compound & space group & method & result \\
\hline
monoclinic NdP5 & P21/m & DFT (r2SCAN) & Nd 5d PDOS per atom integrated over occupied states 1.9; centroid of the occupied Nd 5d PDOS (E_VBM = 0) -2.89 eV; P 3p PDOS per atom integrated over occupied states 3.5; centroid of the occupied P 3p PDOS (E_VBM = 0) -3.90 eV \\
orthorhombic RbBiCr2O8 & Pnna & DFT (r2SCAN) & Cr 3d PDOS per atom integrated over occupied states 3.9; centroid of the occupied Cr 3d PDOS (E_VBM = 0) -3.64 eV; O 2p PDOS per atom integrated over occupied states 4.7; centroid of the occupied O 2p PDOS (E_VBM = 0) -2.11 eV \\